Calculated properties

At the r²SCAN's bands and phonons, by Fröhlich's formula level, NaKS2 [P63/mmc, hexagonal] shows a dimensionless Fröhlich carrier–phonon coupling (greater of α_e and α_h, r²SCAN phonons) of 3.4.